| Formula | Symmetry | Case | Theory | Remark | Surface energy [J/m²] |
|---|---|---|---|---|---|
| (110) PtSnGe surface | F-43m, no. 216 | 6.6 Å film | HISS | doubtful: it includes the strain energy of another functional's geometry | 0.84 |
| (010) CoMoNbTi surface | Imm2, no. 44 | 8.5 Å film | SCAN+rVV10 | doubtful: it includes the strain energy of another functional's geometry | 2.55 |
| (110) CsCl-type PdCa surface | Pm-3m, no. 221 | 7.4 Å film | PET-OMat-S (machine-learned potential) | - | 0.68 |